| formula | space group | case | method | remark | result |
|---|---|---|---|---|---|
| Co | P63/mmc | cleavage through a sheet of interstitial N in the (0001) plane, 4.78 N per nm² or 1 per 4 primitive cells of the plane, neutral cell, cut between atomic planes 1.98 Å apart, with N on the relaxed surface after cleaving | PBEsol | - | Bader charge on N -0.82 e; nearest N–Co separation 1.747 angstrom; signed perpendicular distance Δz of N above the outermost atom of the host 0.96 angstrom; magnetic moment on the N atom 0.07 μB |
| Si(100)-(2×1) with every dimer capped by one OH and one H, the OH groups aligned on one side of the row | - | N atom (in C12H33HfN4; bonded to 2 C and Hf; accepting an H bond from O; one of 3 alike) of reacted Hf(NEtMe)4 (turned into C12H33HfN4 (with H from the slab, on O)), adsorbate coverage of 0.42 per nm² | r²SCAN on r²SCAN+rVV10 geometries | other products may be lower | ground-state q_Bader(N) -1.26 e; net Bader charge of the core-ionized nitrogen atom, core-hole charge included -1.20 e; number of electrons gained by the adsorbate on core-hole formation from Bader analysis, which overestimates the charge transfer 0.16; CLS_max − CLS_min for N 1s over like atoms (initial state) 0.37 eV |
| monoclinic HfO2 | P21/c | N on O's site next to a vacancy of O, charge -1, on the O site with 4 Hf at 2.14 to 2.25 Å, atom: N with 4 Hf at 2.08 to 2.19 Å and 2 O at 2.56 to 2.68 Å, part of the defect | r2SCAN | - | N Bader charge q (ground state) -1.73 e |
| wurtzite GaN | P6_3mc, no. 186 | Zn(Ga) center, net charge -1 e | r2SCAN | - | q_Bader(N) averaged over 4 atoms 2.0 Å from the defect center -1.60 e; q_Bader(Ga) averaged over 11 atoms 3.2 Å from the defect center 1.61 e |